the Rb2SiF6 (110) surface (space group Fm-3m) (8.9 Å film) was studied in r2SCAN, where its mean nearest-neighbour distance equals 1.968 Å, its vertical distance between the film's topmost and bottommost nuclei equals 8.209 Å and its separation of the closest pair of atoms equals 1.680 Å. Within r2SCAN, the LaZnSi (110) surface (space group I41md) (4.5 Å film) is found to have a mean nearest-neighbour distance of 2.616 Å, a vertical distance between the film's topmost and bottommost nuclei of 3.159 Å and a separation of the closest pair of atoms of 2.408 Å. A film, in (110) orientation, of TaNbSi (about 9 Å thick ({112} on the underlying tetragonal axes), with Hf for the outermost Ta) was studied in PBEsol, where its mean nearest-neighbour distance equals 2.591 Å, its out-of-plane distance between the outermost atoms equals 7.631 Å and its distance from a substituted site to the nearest host atom in the film equals 2.652 Å. Within r2SCAN+D3(BJ), a sheet of CrS2 (space group R3m) (3 layers) is found to have a mean nearest-neighbour distance of 2.275 Å, an out-of-plane distance between the outermost atoms of 15.06 Å and an average interlayer spacing of 6.074 Å. the scheelite-type SrZnF4 (001) surface (8.7 Å film) was studied in HSE06, where its mean nearest-neighbour distance equals 2.011 Å, its vertical distance between the film's topmost and bottommost nuclei equals 7.732 Å and its separation of the closest pair of atoms equals 1.902 Å. Within HSE06, the Mg2CdS2Se (010) surface (space group Cmc21) (3.6 Å film) is found to have a mean nearest-neighbour distance of 2.400 Å, a vertical distance between the film's topmost and bottommost nuclei of 2.220 Å and a separation of the closest pair of atoms of 2.357 Å. Within HSE06, the Pb4SnSe5 (100) surface (space group C2/m) (6.2 Å film) is found to have a mean nearest-neighbour distance of 2.799 Å, a vertical distance between the film's topmost and bottommost nuclei of 4.938 Å and a separation of the closest pair of atoms of 2.697 Å. Within PBEsol, the GeSb2Te4 (10-11) surface (space group R-3m) (7.3 Å film) is found to have a mean nearest-neighbour distance of 2.819 Å, a vertical distance between the film's topmost and bottommost nuclei of 7.389 Å and a separation of the closest pair of atoms of 2.709 Å. The (001) surface of rock-salt InSe (space group Fm-3m) (14.5 Å film) was studied in r2SCAN, where its mean nearest-neighbour distance equals 2.910 Å, its vertical distance between the film's topmost and bottommost nuclei equals 11.98 Å and its separation of the closest pair of atoms equals 2.876 Å. the ZrTi2V2N5 (001) surface (space group I4/mmm) (10.6 Å film) was studied in r2SCAN, where its mean nearest-neighbour distance equals 2.040 Å, its vertical distance between the film's topmost and bottommost nuclei equals 8.675 Å and its separation of the closest pair of atoms equals 1.938 Å. Within r2SCAN, the Au2In2Bi (100) surface (space group Cmc21) (6.4 Å film) is found to have a mean nearest-neighbour distance of 2.805 Å, a vertical distance between the film's topmost and bottommost nuclei of 5.327 Å and a separation of the closest pair of atoms of 2.705 Å. Within r2SCAN, the (110) surface of CaYPt2 (space group Fm-3m) (12.1 Å film) is found to have a mean nearest-neighbour distance of 2.902 Å, a vertical distance between the film's topmost and bottommost nuclei of 10.26 Å and a separation of the closest pair of atoms of 2.837 Å. Within r2SCAN, the Ge3C2 (110) surface (space group Imm2) (4.9 Å film) is found to have a mean nearest-neighbour distance of 1.994 Å, a vertical distance between the film's topmost and bottommost nuclei of 5.135 Å and a separation of the closest pair of atoms of 1.928 Å. Within r2SCAN, the (110) surface of Fe4Rh5Zn (space group P4/mmm) (6.3 Å film) is found to have a mean nearest-neighbour distance of 2.537 Å, a vertical distance between the film's topmost and bottommost nuclei of 4.436 Å and a separation of the closest pair of atoms of 2.490 Å. Within HSE06, the Ag2B2SSe3 (100) surface (space group C2) (13.5 Å film) is found to have a mean nearest-neighbour distance of 2.108 Å, a vertical distance between the film's topmost and bottommost nuclei of 13.69 Å and a separation of the closest pair of atoms of 1.877 Å. The (010) surface of Na2US3 (space group C2/m) (17.8 Å film) was studied in PBEsol, where its mean nearest-neighbour distance equals 2.679 Å, its vertical distance between the film's topmost and bottommost nuclei equals 16.23 Å and its separation of the closest pair of atoms equals 2.498 Å. Within r2SCAN, the Ta2WMo6 (100) surface (space group C2/m) (12.2 Å film) is found to have a mean nearest-neighbour distance of 2.643 Å, a vertical distance between the film's topmost and bottommost nuclei of 11.09 Å and a separation of the closest pair of atoms of 2.506 Å. Within r2SCAN, the (11-20) surface of B4PAsSb2 (space group R3m) (8.7 Å film) is found to have a mean nearest-neighbour distance of 2.052 Å, a vertical distance between the film's topmost and bottommost nuclei of 7.775 Å and a separation of the closest pair of atoms of 1.892 Å. the Tl2HfSe3 (010) surface (space group P21/m) (7.9 Å film) was studied in HSE06, where its mean nearest-neighbour distance equals 2.689 Å, its vertical distance between the film's topmost and bottommost nuclei equals 6.949 Å and its separation of the closest pair of atoms equals 2.477 Å. A film, in (111) orientation, of NbW (about 7 Å thick, with Ta for the outermost Nb) was studied in PBEsol, where its mean nearest-neighbour distance equals 2.657 Å, its out-of-plane distance between the outermost atoms equals 6.150 Å and its distance from a substituted site to the nearest host atom in the film equals 2.637 Å. the SrPd2Si2 (100) surface (space group I4/mmm) (6.4 Å film) was studied in r2SCAN, where its mean nearest-neighbour distance equals 2.569 Å, its vertical distance between the film's topmost and bottommost nuclei equals 4.637 Å and its separation of the closest pair of atoms equals 2.365 Å. the MgHf3N (110) surface (space group Cmcm) (12.5 Å film) was studied in r2SCAN, where its mean nearest-neighbour distance equals 2.334 Å, its vertical distance between the film's topmost and bottommost nuclei equals 11.46 Å and its separation of the closest pair of atoms equals 2.008 Å. Within r2SCAN, the TaNb2W2Si10 (010) surface (space group Fmmm) (8.0 Å film) is found to have a mean nearest-neighbour distance of 2.522 Å, a vertical distance between the film's topmost and bottommost nuclei of 6.373 Å and a separation of the closest pair of atoms of 2.507 Å. the TiNb2Ga4 (101) surface (space group I4/mmm) (4.2 Å film) was studied in r2SCAN, where its mean nearest-neighbour distance equals 2.599 Å, its vertical distance between the film's topmost and bottommost nuclei equals 2.372 Å and its separation of the closest pair of atoms equals 2.521 Å. The (010) surface of Sc2GaAlN4 (space group C2/m) (7.7 Å film) was studied in HSE06, where its mean nearest-neighbour distance equals 2.014 Å, its vertical distance between the film's topmost and bottommost nuclei equals 6.179 Å and its separation of the closest pair of atoms equals 1.910 Å. the YNi4GaAl2 (11-20) surface (space group R-3m) (8.0 Å film) was studied in r2SCAN, where its mean nearest-neighbour distance equals 2.425 Å, its vertical distance between the film's topmost and bottommost nuclei equals 6.441 Å and its separation of the closest pair of atoms equals 2.307 Å. Within HSE06+D3, a free-standing 2D crystal of Mo2S3Te (space group P2/m) (3 layers) is found to have a mean nearest-neighbour distance of 2.431 Å, an out-of-plane distance between the outermost atoms of 16.56 Å and an average interlayer spacing of 6.549 Å. the Ta4AlSi (100) surface (space group I422) (12.4 Å film) was studied in r2SCAN, where its mean nearest-neighbour distance equals 2.603 Å, its vertical distance between the film's topmost and bottommost nuclei equals 10.47 Å and its separation of the closest pair of atoms equals 2.535 Å. Within r2SCAN, the YGe3 (110) surface (space group Cmcm) (11.8 Å film) is found to have a mean nearest-neighbour distance of 2.584 Å, a vertical distance between the film's topmost and bottommost nuclei of 10.75 Å and a separation of the closest pair of atoms of 2.441 Å. the V5Al2 (001) surface (space group C2/m) (6.6 Å film) was studied in r2SCAN, where its mean nearest-neighbour distance equals 2.470 Å, its vertical distance between the film's topmost and bottommost nuclei equals 5.093 Å and its separation of the closest pair of atoms equals 2.374 Å. A sheet of TaWMoSe6 (space group Cm) (2 layers) was studied in r2SCAN+D3(BJ), where its mean nearest-neighbour distance equals 2.538 Å, its out-of-plane distance between the outermost atoms equals 9.768 Å and its average interlayer spacing equals 6.406 Å. Within r2SCAN, the LaRhAsO (100) surface (space group P4/nmm) (4.1 Å film) is found to have a mean nearest-neighbour distance of 2.313 Å, a vertical distance between the film's topmost and bottommost nuclei of 2.883 Å and a separation of the closest pair of atoms of 2.282 Å.